Compound, Space group, Theory, Result
MoScBa2O6, "I4/mmm, No. 139", r2SCAN+U, mean Bader charge (Ba) 1.58 e; mean Bader charge (Sc) 2.09 e; mean Bader charge (Mo) 2.64 e; mean Bader charge (O) -1.32 e
RbCsHCl, "R3m, No. 160", HSE06, theoretical band gap 4.3 eV
Rh2Mg2Si, "P4/mbm, No. 127", r2SCAN, elastic constant (C11) 225 GPa; elastic constant (C12) 163 GPa; elastic constant (C13) 64.3 GPa; elastic constant (C33) 174 GPa; elastic constant (C44) 46.0 GPa; elastic constant (C66) 99.5 GPa
Gd2Si2O7, "P2_1/c, No. 14", r2SCAN, distance to the next valence band of its spin 0.00 eV